First-principles data

Task: estimate the r2SCAN result for Li2VF6 in P4_2/mnm, #136.
Answer: heat of formation -3.22 eV atom⁻¹

Task: estimate the PBEsol result for TlSc4Se3 in P6_3/mmc, #194.
Answer: heat of formation -1.35 eV atom⁻¹

Q: What does r2SCAN give for Hf2ZnC in P6_3/mmc, #194?
A: The heat of formation is -0.61 eV atom⁻¹.

Q: What does r2SCAN give for Mo9NiSi6 in I-42m, #121?
A: The heat of formation is -0.38 eV atom⁻¹.

Task: estimate the r2SCAN result for Zn3In2Te6 in C2, #5.
Answer: heat of formation -0.52 eV atom⁻¹

Task: estimate the r2SCAN result for ZrTaPt6 in P6_3/mmc, #194.
Answer: heat of formation -0.91 eV atom⁻¹

Q: What does r2SCAN+rVV10 give for Sr2La2MgTi3O12 in P1?
A: The heat of formation is -3.56 eV atom⁻¹.

Q: What does r2SCAN give for Mn2Co4NiSiB2 in P4/mbm, #127?
A: The heat of formation is -0.38 eV atom⁻¹.